Computed values

Formula; System; Theory; Remark; Initial-state O 1s core-level shift (CLS) from the mean O binding energy in the defect-free film [eV]; O 1s BE shift (initial state only, same atom, defective minus pristine) [eV]
amorphous In-Zn oxide (In:Zn = 1:3); "O atom (bonded to 1 In and 3 Zn; 3.05 Å from the defect) at an O vacancy (charge +2; the missing O was bonded to 1 In and 3 Zn; nearest metals Zn at 2.2 Å, Zn at 2.4 Å, Zn at 2.4 Å, In at 2.6 Å and Zn at 3.1 Å)"; r2SCAN meta-GGA; "not checked against measurements; a learned potential made the glass; without the cell's charged background, about 0.2 eV higher per unit of positive charge; with the core hole its sign may differ"; 0.30; 0.07
a-Ga-Zn-O (cation ratio Ga:Zn = 1:2); "O atom (bonded to 2 Ga and 2 Zn; 2.99 Å from the defect) at an O vacancy (charge 0; the missing O was bonded to 3 Ga; nearest metals Ga at 1.4 Å, Ga at 1.7 Å, Ga at 2.4 Å, Zn at 3.4 Å and Zn at 3.7 Å)"; r2SCAN meta-GGA; "not checked against measurements; a learned potential made the glass; includes a lasting rearrangement of the glass; with the core hole its sign may differ"; 0.28; -0.07
amorphous oxide with a metal composition of In:Ga:Zn = 2:1:2; "O atom (bonded to 2 Ga and 2 Zn; 3.02 Å from the defect) at interstitial H (charge +1; as a hydroxyl; nearest metals Ga at 2.4 Å, Zn at 2.4 Å, Ga at 2.9 Å, Zn at 3.0 Å and In at 3.3 Å)"; r2SCAN meta-GGA; "not checked against measurements; a learned potential made the glass; without the cell's charged background, about 0.2 eV higher per unit of positive charge; with the core hole its sign may differ"; 0.26; 0.10
low-density amorphous structure of InGaZnO4 at 5.24 grams per cubic centimetre; "O atom (bonded to 1 In and 2 Ga; 2.44 Å from the defect) at an O vacancy (charge +2; the missing O was bonded to 1 In, 1 Ga and 1 Zn; nearest metals Zn at 1.8 Å, In at 2.3 Å, Ga at 2.5 Å, Ga at 3.5 Å and In at 4.0 Å)"; r2SCAN meta-GGA; "not checked against measurements; a learned potential made the glass; includes a lasting rearrangement of the glass; without the cell's charged background, about 0.2 eV higher per unit of positive charge; with the core hole its sign may differ"; 0.94; 0.89
a-In-Ga-O (cation ratio In:Ga = 2:1); "O atom (bonded to 1 In and 2 Ga; 2.77 Å from the defect) at an O vacancy (charge +2; the missing O was bonded to 3 In and 1 Ga; nearest metals In at 2.4 Å, Ga at 2.5 Å, In at 2.5 Å, In at 2.6 Å and Ga at 3.3 Å)"; r2SCAN meta-GGA; "not checked against measurements; a learned potential made the glass; includes a lasting rearrangement of the glass; without the cell's charged background, about 0.2 eV higher per unit of positive charge; with the core hole its sign may differ"; -0.05; 0.01
amorphous In-Ga-Zn oxide (In:Ga:Zn = 1:2:1); "O atom (bonded to 1 In and 2 Ga; 3.20 Å from the defect) at an O vacancy (charge +2; the missing O was bonded to 1 In, 1 Ga and 1 Zn; nearest metals Zn at 2.5 Å, In at 2.8 Å, Ga at 2.9 Å, Ga at 3.2 Å and Zn at 3.3 Å)"; r2SCAN meta-GGA; "not checked against measurements; a learned potential made the glass; without the cell's charged background, about 0.2 eV higher per unit of positive charge; with the core hole its sign may differ"; 0.87; 0.41